First-principles data

r2SCAN+SOC predicts that neutral molybdenum on the niobium site (Mo_Nb) in ordered NbW₀.₅Mo₀.₅ (#123) (32-atom cell, from the pure elements) (remark: doubtful: it includes the strain energy of another functional's geometry) has a formation enthalpy of 0.01 eV.

GAM predicts that a neutral copper interstitial (Cuᵢ) in Cu3 S4 Ti1 (#215) (32-atom cell, from the pure elements) (remark: doubtful: it includes the strain energy of another functional's geometry) has a formation enthalpy of -0.13 eV.

HSE06 hybrid DFT gives a neutral Al-on-Pt antisite in Ti2PtNiAl2 (P-6m2) (36-atom cell, from the pure elements) (remark: doubtful: it includes the strain energy of another functional's geometry) a formation enthalpy of 1.96 eV.

r2SCAN meta-GGA predicts that a neutral rhodium-site vacancy (V_Rh) (7-fold site) in Cu2 Rh7 Sr3 (#12) (36-atom cell, from the pure elements) has a formation enthalpy of 1.21 eV.

DFT-LDA predicts that a neutral nitrogen-site vacancy (V_N) (next to 2 Al, 2 In and 2 Sc) in Al1 In2 N7 Sc4 (#12) (42-atom cell, from the pure elements) (remark: doubtful: it includes the strain energy of another functional's geometry) has a formation enthalpy of 3.15 eV.

HSE06 hybrid DFT predicts that a neutral cadmium-site vacancy (V_Cd) (site 1 of 3) in Cd3 Mg2 S8 Zn3 (#6) (32-atom cell, from the pure elements) (remark: doubtful: it includes the strain energy of another functional's geometry) has a formation enthalpy of 4.88 eV.

DFT-LDA gives a neutral gallium-site vacancy (V_Ga) (site 1 of 2) in ordered In₀.₅Ga₀.₅N (#38) (32-atom cell, from the pure elements) (remark: doubtful: it includes the strain energy of another functional's geometry) a formation enthalpy of 7.48 eV.

PET-OMat-S (machine-learned potential) predicts that a neutral Nb vacancy in Nb3Sb (Pm-3n) (32-atom cell, Sb-rich) has a formation enthalpy of 1.63 eV.

SevenNet-0 (machine-learned potential) predicts that a neutral magnesium-site vacancy (V_Mg) (site 2 of 3) in ordered Mg₀.₃₇₅Cd₀.₆₂₅Te (#6) (32-atom cell, from the pure elements) has a formation enthalpy of 2.34 eV.

DFT-LDA gives a neutral arsenic-site vacancy (V_As) (site 1 of 3) in ordered InP₀.₂₅As₀.₇₅ (#31) (32-atom cell, from the pure elements) (remark: doubtful: it includes the strain energy of another functional's geometry) a formation enthalpy of 2.47 eV.

MACE-MPA-0 (machine-learned potential) gives a neutral zirconium-site vacancy (V_Zr) in C3 Ti1 Zr2 (#139) (30-atom cell, from the pure elements) a formation enthalpy of 8.02 eV.

optB88-vdW predicts that a neutral strontium-site vacancy (V_Sr) in Ga4 Ir1 Ru2 Sr1 (#166) (32-atom cell, from the pure elements) (remark: doubtful: it includes the strain energy of another functional's geometry) has a formation enthalpy of 3.35 eV.